Task: estimate the HSE06//r2SCAN+rVV10 result for initially bare rutile SnO2(110), after adsorbing 3.1 HF per nm² (1.29 nm² cell) (remark: sensitive to the slab's thickness).
Answer: shift of the vacuum level from the unmodified surface, relative to the potential deep in the slab 0.15 eV

Task: estimate the rev-vdW-DF2//r2SCAN+rVV10 result for HBr-adsorbed β-Si₃N₄(101̄0) (4.5 molecules/nm², initially bare) (1.32 nm² slab cell) (remark: a rebuilt layer, which a real surface needn't reach).
Answer: shift of the vacuum level from the unmodified surface, relative to the potential deep in the slab -0.52 eV

Q: What does r2SCAN+rVV10 give for monolayer MoS₂ with 1.4 S per nm² replaced by F (1.40 nm² slab cell)?
A: The shift of the vacuum level from the unmodified surface, relative to the potential deep in the slab is 0.04 eV.

Task: estimate the rev-vdW-DF2//r2SCAN+rVV10 result for initially bare InP(110), after adsorbing 5.4 I per nm² (1.47 nm² cell) (remark: a rebuilt layer, which a real surface needn't reach; r2SCAN+rVV10 missed its lab check on level shifts).
Answer: shift of the vacuum level from the unmodified surface, relative to the potential deep in the slab 0.96 eV

Task: estimate the RPBE//r2SCAN+rVV10 result for Ge(110), with one H on each top Ge atom, after replacing 4.4 H per nm² by Cl (1.36 nm² cell) (remark: r2SCAN+rVV10 missed its lab check on level shifts).
Answer: shift of the vacuum level from the unmodified surface, relative to the potential deep in the slab 1.10 eV

Q: What does RPBE//r2SCAN+rVV10 give for reconstructed fluorinated rutile TiO₂(110) bearing terminal and bridging F, with 2.6 O/nm² each substituted by 2 F (1.15 nm² slab cell) (remark: a rebuilt layer, which a real surface needn't reach; sensitive to the slab's thickness)?
A: The shift of the vacuum level from the unmodified surface, relative to the potential deep in the slab is 0.07 eV.

Q: What does rev-vdW-DF2//r2SCAN+rVV10 give for diamond(111), with one H on each top C atom, after adsorbing 9.1 O per nm² (0.88 nm² slab cell) (remark: r2SCAN+rVV10 missed its lab check on level shifts)?
A: The shift of the vacuum level from the unmodified surface, relative to the potential deep in the slab is 1.15 eV.

Task: estimate the rev-vdW-DF2//r2SCAN+rVV10 result for Cl-substituted rutile GeO₂(110) (initially bare, 0.9 O/nm² replaced, 2 Cl per O) (1.07 nm² slab cell) (remark: sensitive to the slab's thickness).
Answer: shift of the vacuum level from the unmodified surface, relative to the potential deep in the slab 0.00 eV

Q: What does RPBE//r2SCAN+rVV10 give for I-substituted H/4H-SiC(0001̄) (one H atop each outermost C, 9.2 H per nm² replaced) (0.98 nm² slab cell) (remark: on the hexagonally stacked one of this polytype's two terraces; r2SCAN+rVV10 missed its lab check on level shifts; this coverage is unstable against its neighbours, or a lower structure was missed)?
A: The shift of the vacuum level from the unmodified surface, relative to the potential deep in the slab is 1.10 eV.

Task: estimate the RPBE//r2SCAN+rVV10 result for clean Si₀.₅Ge₀.₅(100)-p(2×2) with asymmetric dimers after uptake of 3.3 O/nm² (1.23 nm² slab cell) (remark: a rebuilt layer, which a real surface needn't reach; one random arrangement of the alloy; r2SCAN+rVV10 missed its lab check on level shifts).
Answer: shift of the vacuum level from the unmodified surface, relative to the potential deep in the slab 0.20 eV

Task: estimate the rev-vdW-DF2//r2SCAN+rVV10 result for Br-substituted a-Al₂O₃ (initially bare, 0.9 O nm⁻² replaced, 2 Br for each) (1.11 nm² slab cell) (remark: a rebuilt layer, which a real surface needn't reach; one patch of a glass that a learned potential made).
Answer: shift of the vacuum level from the unmodified surface, relative to the potential deep in the slab 0.58 eV

Q: What does HSE06//r2SCAN+rVV10 give for silicon (100) surface, initially bare with p(2×2) buckled dimers, with 6.8 × 10¹⁴ I atoms/cm² adsorbed (1.18 nm² slab cell) (remark: r2SCAN+rVV10 missed its lab check on level shifts)?
A: The shift of the vacuum level from the unmodified surface, relative to the potential deep in the slab is 0.17 eV.

Q: What does r2SCAN+rVV10 give for Cl-covered In₀.₅Ga₀.₅As(110) at a coverage of 11.0 Cl atoms/nm², starting from the clean surface (1.46 nm² slab cell) (remark: a rebuilt layer, which a real surface needn't reach; the alloy is an ordered stand-in; this method missed its lab check on level shifts)?
A: The shift of the vacuum level from the unmodified surface, relative to the potential deep in the slab is 1.84 eV.

Task: estimate the r2SCAN+rVV10 result for GaN(0001), with OH on three in four of the top Ga atoms and H2O on the rest, after adsorbing 7.6 HF per nm² (1.05 nm² cell) (remark: a rebuilt layer, which a real surface needn't reach; the polar slab has an unscreened field; the starting surface has a lower form).
Answer: shift of the vacuum level from the unmodified surface, relative to the potential deep in the slab 0.73 eV

Task: estimate the rev-vdW-DF2//r2SCAN+rVV10 result for AlN(0001), with NH2 on three in four of the top Al atoms and NH3 on the rest, after adsorbing 8.0 HCl per nm² (1.00 nm² cell) (remark: the polar slab has an unscreened field).
Answer: shift of the vacuum level from the unmodified surface, relative to the potential deep in the slab 1.61 eV

Q: What does rev-vdW-DF2//r2SCAN+rVV10 give for initially bare tetragonal SrTiO3(001), SrO-ended, after replacing 14.9 O per nm² by S (1.21 nm² slab cell) (remark: a rebuilt layer, which a real surface needn't reach; the slab may be too thin)?
A: The shift of the vacuum level from the unmodified surface, relative to the potential deep in the slab is 2.46 eV.

Q: What does RPBE//r2SCAN+rVV10 give for initially bare α-quartz SiO2(0001), closed by siloxane bridges, after replacing 4.9 O per nm² by S (1.44 nm² slab cell)?
A: The shift of the vacuum level from the unmodified surface, relative to the potential deep in the slab is 0.03 eV.

Task: estimate the HSE06//r2SCAN+rVV10 result for Br-covered GaAs(110) at a coverage of 3.0 Br atoms/nm², starting from the clean surface (1.35 nm² slab cell) (remark: a rebuilt layer, which a real surface needn't reach; r2SCAN+rVV10 missed its lab check on level shifts).
Answer: shift of the vacuum level from the unmodified surface, relative to the potential deep in the slab 0.81 eV

Q: What does HSE06//r2SCAN+rVV10 give for initially bare α-MoO₃(010) with 5.4 × 10¹⁴ O atoms/cm² each replaced by 2 Cl (1.29 nm² slab cell) (remark: a rebuilt layer, which a real surface needn't reach; the slab may be too thin)?
A: The shift of the vacuum level from the unmodified surface, relative to the potential deep in the slab is -1.16 eV.

Q: What does r2SCAN+rVV10 give for hydroxylated monoclinic ZrO₂(001) with a bridging OH coverage of 7.5 per nm², in which 5.6 OH per nm² have been replaced by F (1.07 nm² slab cell)?
A: The shift of the vacuum level from the unmodified surface, relative to the potential deep in the slab is 0.85 eV.

Q: What does rev-vdW-DF2//r2SCAN+rVV10 give for HBr-dosed m-WO₃(001), initially clean, at an uptake of 1.8 HBr nm⁻² (1.08 nm² slab cell)?
A: The shift of the vacuum level from the unmodified surface, relative to the potential deep in the slab is -0.09 eV.

Q: What does r2SCAN+rVV10 give for hexagonal La₂O₃ (0001), bare before modification, with 3.3 O/nm² substituted by 2 Br each (1.20 nm² slab cell) (remark: a rebuilt layer, which a real surface needn't reach)?
A: The shift of the vacuum level from the unmodified surface, relative to the potential deep in the slab is 1.80 eV.

Task: estimate the RPBE//r2SCAN+rVV10 result for the previously bare (111) facet of bixbyite-phase Y₂O₃ on which O atoms at an areal density of 1.5 nm⁻² have each been replaced with 2 Br (1.94 nm² slab cell).
Answer: shift of the vacuum level from the unmodified surface, relative to the potential deep in the slab 1.03 eV

Q: What does r2SCAN+rVV10 give for the hydroxylated MgO(111) surface (13.1 bridging OH per nm²) after substitution of 13.1 OH per nm² with F (0.92 nm² slab cell)?
A: The shift of the vacuum level from the unmodified surface, relative to the potential deep in the slab is 4.26 eV.